We ran r2SCAN+rVV10 shifted to the HSE06 gap on VS2Cl2 [C2/m] and found that its refractive index at 589 nm normal to the ab plane is 2.42, its refractive index n along [010] at λ = 589 nm is 2.57 and its refractive index for 589 nm light polarised parallel to the a-axis is 2.59.
When trigonal Na2Ba6Nb2O9(PO4)2 [P-3m1, trigonal] is calculated with r2SCAN shifted to the HSE06 gap, the ordinary refractive index at 589 nm is 1.92 and the refractive index along the c axis at 589 nm is 1.93.
We ran r2SCAN shifted to the HSE06 gap+SOC on monoclinic HgCd2Te3 [Cc, monoclinic] and found that its refractive index for 589 nm light polarised parallel to the a-axis is 3.07, its refractive index n along [010] at λ = 589 nm is 3.21 and its refractive index at 589 nm normal to the ab plane is 3.26.
We ran r2SCAN+U shifted to the HSE06 gap on monoclinic ZnMnGe2O6 [P21/c, monoclinic] and found that its RI at 589 nm (43° from the c axis) is 1.84, its refractive index n along [010] at λ = 589 nm is 1.86 and its index of refraction at 30° to the a-axis for a wavelength of 589 nm is 1.87.
We ran r2SCAN shifted to the HSE06 gap on ilmenite CdSnO3 [R-3] and found that its ordinary refractive index at 589 nm is 2.06 and its refractive index along the c axis at 589 nm is 2.03.
When trigonal CsV2SbO8 [P-3, trigonal] is calculated with r2SCAN shifted to the HSE06 gap, the ordinary refractive index at 589 nm is 1.85 and the refractive index along the c axis at 589 nm is 1.94.
When tetragonal SrAu2O2 [I41/amd, tetragonal] is calculated with r2SCAN shifted to the HSE06 gap, the ordinary refractive index at 589 nm is 2.79 and the refractive index along the c axis at 589 nm is 2.65.
When monoclinic K3Ce2AcS6 [C2/m, monoclinic] is calculated with r2SCAN+rVV10 shifted to the HSE06 gap, the refractive index at 589 nm normal to the ab plane is 1.96, the refractive index n along [010] at λ = 589 nm is 2.07 and the refractive index for 589 nm light polarised parallel to the a-axis is 2.07.
We ran r2SCAN+rVV10 shifted to the HSE06 gap on orthorhombic RbAgH2Br4 [I222, orthorhombic] and found that its refractive index for 589 nm light polarised parallel to the a-axis is 1.97, its refractive index n along [010] at λ = 589 nm is 1.87 and its refractive index along the c axis at 589 nm is 1.74.
When trigonal Fr2KI3 [P-3m1, trigonal] is calculated with r2SCAN shifted to the HSE06 gap+SOC, the ordinary refractive index at 589 nm is 1.77 and the refractive index along the c axis at 589 nm is 1.78.
When monoclinic RbBiZnS3 [P21/m, monoclinic] is calculated with r2SCAN shifted to the HSE06 gap+SOC, the RI at 589 nm (17° from the c axis) is 2.50, the index of refraction at 32° to the a-axis for a wavelength of 589 nm is 2.94 and the refractive index n along [010] at λ = 589 nm is 3.07.
We ran r2SCAN shifted to the HSE06 gap on monoclinic Cs3Nd2HoO6 [C2/m, monoclinic] and found that its refractive index at 589 nm normal to the ab plane is 1.91, its refractive index for 589 nm light polarised parallel to the a-axis is 1.98 and its refractive index n along [010] at λ = 589 nm is 1.98.
We ran r2SCAN shifted to the HSE06 gap on monoclinic SrZnF4 [P21/c, monoclinic] and found that its refractive index at 589 nm for light polarized almost perpendicular to the bc plane is 1.47, its refractive index n along [010] at λ = 589 nm is 1.49 and its RI at 589 nm (6° from the c axis) is 1.49. In experiments on SrZnF4 (I41/a), the refractive index is 1.455 (at 589 nm, in the basal plane).
We ran r2SCAN shifted to the HSE06 gap+SOC on rhombohedral K5AtCl4 [R-3m, rhombohedral] and found that its ordinary refractive index at 589 nm is 1.67 and its refractive index along the c axis at 589 nm is 1.68.
We ran r2SCAN+rVV10 shifted to the HSE06 gap on KTl2TaSe4 [I-42m] and found that its ordinary refractive index at 589 nm is 2.88 and its refractive index along the c axis at 589 nm is 2.62.
We ran r2SCAN+U shifted to the HSE06 gap on Sr3LaCr2Mo2O12 [Pm] and found that its RI at 589 nm (14° from the c axis) is 2.14, its refractive index n along [010] at λ = 589 nm is 2.18 and its index of refraction at 14° to the a-axis for a wavelength of 589 nm is 2.19.